Formula  Space group  Case  Theory  Remark  Result  experiment
Sc₈Ru₂LiZn  I4/mmm  -  PET-OMat-S (machine-learned potential)  without LO-TO splitting  highest zone-center phonon frequency 365 cm-1  -
Hf₃TiBi₂As₂  P3̄m1  ordering with P3̄m1 symmetry, 50% of pairs unlike  PET-MAD-S 1.6 (machine-learned potential)  -  shear modulus (Hill average) 58.02 GPa; Young's modulus (Hill average) 146.8 GPa; highest zone-centre vibration of the computed cell 276.5 cm⁻¹; energy relative to the P3m1 order -1.135 meV/atom; Poisson's ratio (Hill average) 0.265; longitudinal speed of sound in a polycrystal 4.061 km/s  -
HfRu₄Ge₃  Pmmm  -  v2-sregTM  -  density of states within about 0.2 eV of the Fermi level 0.200 states/eV per atom  -
CdSbP  R3m  -  PBEsol  -  density 6.467 g/cm³; mean distance to the nearest neighbour 2.731 Å; lattice constant a 3.756 Å; lattice constant c 16.72 Å; mean distance from the Cd site to its 13 nearest neighbours 3.354 Å  -
HfZr2Ni4As4  Pm  -  PBEsol  -  formation energy -0.8 eV/atom  -
Ni₃PtAg₅  Imm2  ferromagnetic order  r²SCAN  -  net magnetic moment 0.2 μB/atom  -
MnPt₃Ni₄  P4/mmm  -0.5% isotropic strain within the (001) plane  PBEsol  not the ground state  strain normal to the (001) plane 0.813 %  -
ZrPtSSe₃  Cm  -  HSE06+D3  -  calculated smallest direct gap 1.761 eV; median energy of the optical transitions 4.195 eV  -
La4WAs2Te  P2/m  -  HSE06  doubtful: the run may have ended in a false, metastable or unconverged electronic or spin state  formation energy -0.8 eV/atom  -
MnV₂S₆  C2/m  -  r²SCAN+D3(BJ)  doubtful  density of states within about 0.2 eV of the Fermi level 0.263 states/eV per atom; spin polarisation near the Fermi level -53.52 %; largest spin moment on one atom 2.214 μB  -
NbNiSi3  Cmmm  -  HSE06  -  formation energy -0.3 eV/atom  -
Fe₃Sn  P6₃/mmc  uniaxial [11̄00] strain of -0.5%  r²SCAN  -  density of states within about 0.2 eV of the Fermi level 0.524 states/eV per atom; spin polarisation near the Fermi level -30.14 %; largest spin moment on one atom 2.611 μB  unstrained Fe3Sn (D0_19, P63/mmc): ordered moment 2.27 μB (for Fe, 77 K)
VSi3C4  R3m  on the lattice of NbSi3C4  PBEsol  -  net magnetic moment 0.1 μB/atom  -
Ta3NbFe4Co4Ga4  P-43m  +3% biaxial strain in the (111) plane  PBEsol  -  volume 13 Å³/atom  -
FeCoPtNi  Pmmm  uniaxial strain ∥ [010]: +1.5%, transverse dimensions constant  PBEsol  -  density of states within about 0.2 eV of the Fermi level 0.760 states/eV per atom; mean Fermi velocity 3.596 10⁵ m/s; spin polarisation near the Fermi level -42.77 %; largest spin moment on one atom 2.868 μB; energy relative to the unstrained cell 2.511 meV/atom; uniaxial stress, positive in tension 4.657 GPa  -
monoclinic PdSe₂  -  -  HSE12  doubtful: it includes the strain energy of another functional's geometry  energy relative to the octahedral (1T) structure -106.5 meV/atom  -